First-principles data

According to GGA-PBEsol, LiNbO3-type ZnGeO3 [R3c] has a volume of 10 Å³/atom.
According to GGA-PBEsol, a substitutional Sb impurity at the Sn site (8-fold site) in Rh5Sn3 [Cmmm] (1 of 12 replaced) has a substitution energy E_sub of 0.1 eV.
According to r²SCAN, a (110) slab of Mg2Sc3Ni2 [Cmmm] (film thickness 10.8 Å) has a magnetic moment per atom of 0.1 μ_B/atom.
At the rev-vdW-DF2 level, tetragonal H4NBr shows a G_VRH of 10.34 GPa, a Young's modulus E in the Hill approximation of 25.39 GPa, a single-crystal elastic constant C11 of 30.48 GPa, a single-crystal elastic constant C12 of 13.88 GPa, a single-crystal elastic constant C13 of 6.53 GPa and a single-crystal elastic constant C33 of 26.69 GPa.